Calculated properties

* spinel CdIn2O4 (Fd-3m): r²SCAN density 6.92 g/cm3, formation energy with respect to competing phases -17 meV atom⁻¹, cohesive energy Ec 4.16 eV/atom [lab value: density = 6.92 g/cm³ (spinel, powder)]
* LiY3SiSe6S (No. 173): r²SCAN density 4.96 g/cm3, formation energy with respect to competing phases 21 meV atom⁻¹, cohesive energy Ec 4.77 eV/atom
* Nb2Pt3Sn3 (R3m): r²SCAN density 11.38 g/cm3, cohesive energy Ec 5.40 eV/atom, total DOS at the Fermi energy 0.31 per eV per atom
* Y2MgNi2 (No. 127): r²SCAN density 5.25 g/cm3, formation energy with respect to competing phases 5 meV atom⁻¹, cohesive energy Ec 4.17 eV/atom, total DOS at the Fermi energy 0.72 per eV per atom
* CaTaO2N (No. 9): r²SCAN density 7.07 g/cm3, formation energy with respect to competing phases 8 meV atom⁻¹, cohesive energy Ec 6.77 eV/atom
* NbO2Br (Ama2): vdW-DF-cx density 4.89 g/cm3, formation energy with respect to competing phases -13 meV atom⁻¹
* Pr2PtSi3 (No. 191): r2SCAN+rVV10 density 7.34 g/cm3, formation energy with respect to competing phases -74 meV atom⁻¹, total DOS at the Fermi energy 0.43 per eV per atom
* NaHTe (No. 160): rev-vdW-DF2 density 3.49 g/cm3, formation energy with respect to competing phases 125 meV atom⁻¹
* K2Na3Au5H15 (I4/mmm): r²SCAN density 6.05 g/cm3, formation energy with respect to competing phases 37 meV atom⁻¹, cohesive energy Ec 2.45 eV/atom
* TbAuSi (No. 186): r²SCAN density 10.28 g/cm3, formation energy with respect to competing phases -20 meV atom⁻¹, total DOS at the Fermi energy 0.42 per eV per atom
* YPtSb (No. 216): r2SCAN+rVV10 density 9.55 g/cm3, formation energy with respect to competing phases -169 meV atom⁻¹, cohesive energy Ec 5.76 eV/atom
* Li2GeWN4 (No. 31): r²SCAN density 5.78 g/cm3, formation energy with respect to competing phases 34 meV atom⁻¹, cohesive energy Ec 4.89 eV/atom
* CaSn2N2 (No. 164): r²SCAN density 5.52 g/cm3, formation energy with respect to competing phases 80 meV atom⁻¹
* B2 PdBe: r²SCAN density 8.62 g/cm3, cohesive energy Ec 4.53 eV/atom, total DOS at the Fermi energy 0.46 per eV per atom [lab value: density = 8.54 g/cm³ (X-ray density)]
* LuMn3B2 (No. 191): r²SCAN density 8.42 g/cm3, formation energy with respect to competing phases 45 meV atom⁻¹, cohesive energy Ec 4.75 eV/atom, total DOS at the Fermi energy 0.49 per eV per atom
* Ac2Ni2I (No. 187): r2SCAN+rVV10 density 8.27 g/cm3, formation energy with respect to competing phases -76 meV atom⁻¹, cohesive energy Ec 4.53 eV/atom, total DOS at the Fermi energy 0.78 per eV per atom
* Na4IrGe (No. 129): r²SCAN density 3.44 g/cm3, formation energy with respect to competing phases 19 meV atom⁻¹, total DOS at the Fermi energy 0.34 per eV per atom
* TcIrB4 (No. 25): r2SCAN+rVV10 density 10.07 g/cm3, formation energy with respect to competing phases 17 meV atom⁻¹, cohesive energy Ec 6.88 eV/atom, total DOS at the Fermi energy 0.27 per eV per atom
* Sc2RuBe (P4/mmm): GGA-PBEsol density 5.24 g/cm3, total DOS at the Fermi energy 0.65 per eV per atom
* Sr6Ni2ZnGe (No. 25): r²SCAN density 3.56 g/cm3, formation energy with respect to competing phases 46 meV atom⁻¹, cohesive energy Ec 2.76 eV/atom, total DOS at the Fermi energy 0.71 per eV per atom
* BaDyS2 (No. 227): GGA-PBEsol density 6.08 g/cm3, total DOS at the Fermi energy 0.35 per eV per atom
* LiNbCo2 (No. 139): r²SCAN density 7.12 g/cm3, cohesive energy Ec 4.30 eV/atom, total DOS at the Fermi energy 0.339 per eV per atom
* Sr6Pb2SnSe9 (No. 8): r2SCAN+rVV10 density 5.47 g/cm3, formation energy with respect to competing phases 18 meV atom⁻¹, cohesive energy Ec 4.31 eV/atom
* NaNdTi2O6 (No. 63): r²SCAN density 5.26 g/cm3, formation energy with respect to competing phases -7 meV atom⁻¹